Calculated properties

r2SCAN+rVV10 predicts that a slab model of the antipolar orthorhombic Pbca ZrO2 (100) surface (free-standing, 6 cation layers) (indexed with a = 10.1 Å, b = 5.3 Å, c = 5.1 Å, coverage of 2 H2O per 27 Å² on each surface) (remark: not checked against measurements; the bare film is only metastable; sensitive to the arrangement of H) has a change in ionisation energy from the bare film (from the bulk band edge, mean of both faces) of -0.45 eV.